DFT results

According to r2SCAN meta-GGA, a zb-ZnO supercell with Na substituted at 8.33% of the cation positions and 4.17% of the O positions emptied to compensate (stress-free, one quasi-random Zn44Na4O46 cell) (remark: not checked against measurements) has an energy relative to the wurtzite phase of 21.0 meV per formula unit.

At the r²SCAN+rVV10 level, (In, La) co-doped layered hexagonal AlN with 4.17% In and 4.17% La on the cation sites, layers held flat (stress-free, one quasi-random Al44In2La2N48 cell) (remark: not checked against measurements) shows an energy relative to the wurtzite phase of 274.6 meV per formula unit.

According to r²SCAN+rVV10, sphalerite-type AlN with Li and Ta occupying 16.7% and 16.7% of the cation sublattice, respectively (stress-free, one quasi-random Al32Li8Ta8N48 cell) (remark: not checked against measurements) has an energy relative to the wurtzite phase of 45.9 meV per formula unit.

According to r2SCAN meta-GGA, sphalerite-type AlN with Be and Sn occupying 4.17% and 4.17% of the cation sublattice, respectively (stress-free, one quasi-random Al44Be2Sn2N48 cell) (remark: not checked against measurements) has an energy relative to the wurtzite phase of 53.4 meV per formula unit.